Computed values

Q: What does SevenNet-0 (machine-learned potential) give for Hg3S2Te (P63mc)?
A: The heat of formation is -0.1 eV atom⁻¹.

Task: estimate the DFT-LDA result for tetragonal CeReIn₅ (P4/mmm).
Answer: heat of formation -0.1 eV atom⁻¹

Q: What does TPSS give for tetragonal MgTiO₃ (I4/m) (remark: doubtful: it includes the strain energy of another functional's geometry)?
A: The heat of formation is -2.9 eV atom⁻¹.
Measurements on MgTiO3 (geikielite, rhombohedral, R-3) find a formation enthalpy of -1573 kJ/mol (298 K).

Task: estimate the DFT-LDA result for cubic Bi₂Si₂O₇ (Fd3̄m) (remark: doubtful: it includes the strain energy of another functional's geometry).
Answer: heat of formation -2.3 eV atom⁻¹

Q: What does r²SCAN give for monoclinic Cd₃Pb₃Se₂Te₄ (Cm)?
A: The heat of formation is -0.5 eV atom⁻¹.

Task: estimate the DFT-LDA result for orthorhombic Ta₃NbW₂Pt₂ (Pmm2) (remark: doubtful: it includes the strain energy of another functional's geometry).
Answer: heat of formation -0.3 eV atom⁻¹

Task: estimate the BEEF-vdW result for hexagonal LuNi₃Si₂ (P6/mmm).
Answer: heat of formation -0.7 eV atom⁻¹

Q: What does SCAN+rVV10 give for NaBe4As3 (R-3m)?
A: The heat of formation is -0.3 eV atom⁻¹.

Q: What does r²SCAN give for Mn2Li5Ga (Pbam)?
A: The heat of formation is 0.0 eV atom⁻¹.

Q: What does r²SCAN give for tetragonal Sr₂TaPt₄Si₃ (P4̄m2)?
A: The heat of formation is -0.9 eV atom⁻¹.

Task: estimate the PET-OMat-S (machine-learned potential) result for Nb3SnS5Se3 (P3m1) (remark: doubtful: it includes the strain energy of another functional's geometry).
Answer: heat of formation -0.7 eV atom⁻¹

Q: What does PET-OMat-S (machine-learned potential) give for Cr2TaNbC4 (Imma) (Imma order with 46% unlike pairs)?
A: The heat of formation is -0.2 eV atom⁻¹.